First-principles data

| formula | space group | system | theory | remark | result |
|---|---|---|---|---|---|
| Mo7WCr | Fmm2 | - | HISS | - | DOS within ~0.4 eV of EF 0.406 states/eV per atom |
| Nb2Cr3Si | P63/mmc | neutral Nb vacancy, 36-atom cell | SCAN+rVV10 | - | DOS within ~0.4 eV of EF 0.653 states/eV per atom |
| Cu4Al4RhAg | P4/m, No. 83 | - | LDA | - | DOS within ~0.4 eV of EF 0.228 states/eV per atom |
| AlCo2Mn | Fm-3m, No. 225 | Pb_Mn, 1 in 8 | PBEsol | - | DOS within ~0.4 eV of EF 0.639 states/eV per atom; spin polarization around the Fermi energy 61.40 %; net μ_spin per cell 29.05 μB; maximum spin magnetic moment on a single atom 2.761 μB |
| Sn2Ru3S2 | R-3m, No. 166 | V_Sn⁰ (6-fold site), 28-atom cell | r²SCAN | - | DOS within ~0.4 eV of EF 0.970 states/eV per atom |
| Cr4AuGaC2 | P-6m2 | - | BEEF-vdW | doubtful: the cells may be in different spin or electronic states, so their differences needn't come from the stated change | DOS within ~0.4 eV of EF 1.005 states/eV per atom |
| yttrium disilicide | P6/mmm, No. 191 | - | r²SCAN | - | DOS within ~0.4 eV of EF 0.506 states/eV per atom |
| Sn2Ge3C | Cm, No. 8 | V_C⁰, 30-atom cell | HSE06 | - | DOS within ~0.4 eV of EF 0.203 states/eV per atom |
| Zn4AgBa2Ge3 | P-4m2, No. 115 | In_Ag, 1 in 4 | PBEsol | - | DOS within ~0.4 eV of EF 0.320 states/eV per atom |
| GaCu2NiSc4 | R-3m, No. 166 | - | BEEF-vdW | - | DOS within ~0.4 eV of EF 0.764 states/eV per atom |
| Zn7Cu4La3 | C2/m, No. 12 | V_Zn⁰ (next to 3 Cu and 5 Zn), 28-atom cell | HSE06 | - | DOS within ~0.4 eV of EF 0.493 states/eV per atom |
| Al8Cu2IrRu | P422, No. 89 | - | r2SCAN+rVV10 | - | DOS within ~0.4 eV of EF 0.398 states/eV per atom |
| ordered NbWS2.5Se1.5 | P1, No. 1 | P_Se (site 1 of 3), 1 in 6 | rVV10 | - | DOS within ~0.4 eV of EF 0.564 states/eV per atom |
| CoPt4Ni3Si8 | Pm | - | r2SCAN-L | - | DOS within ~0.4 eV of EF 0.262 states/eV per atom |
| BiSnAg4 | F-43m, No. 216 | V_Ag⁰, 24-atom cell | LDA | - | DOS within ~0.4 eV of EF 0.359 states/eV per atom |
| Zr2MnCu | P4/mmm | Re substituting for Mn, 1 in 8 | r²SCAN | - | DOS within ~0.4 eV of EF 0.797 states/eV per atom |